With r²SCAN, we obtain for a neutral aluminum antisite on the iron site (Al<sub>Fe</sub>) in AlFeF<sub>6</sub> (P-31c) (48-atom cell, chemical potentials of the pure elements) a formation energy E<sub>f</sub> of -4.87 eV. With PBEsol, we obtain for chlorine incorporated on the fluorine sublattice (Cl<sub>F</sub>) in TiMnF<sub>6</sub> (Fm-3m) (substituted fraction x = 1/24) a total spin magnetic moment of the cell of 20 μB and a maximum spin magnetic moment on a single atom of 4.279 μB. With HSE06+D3(BJ), we obtain for PdF<sub>4</sub> (Cmce) (remark: doubtful) a computed direct gap E<sub>g</sub>,dir of 0.923 eV. Calculations on indium incorporated on the cadmium sublattice (In<sub>Cd</sub>) in Cd<sub>2</sub>Th (P6/mmm) (doped with 16.7% indium) with r²SCAN+SOC yield a N(E) within ~0.4 eV of E<sub>F</sub> of 0.743 states/eV per atom.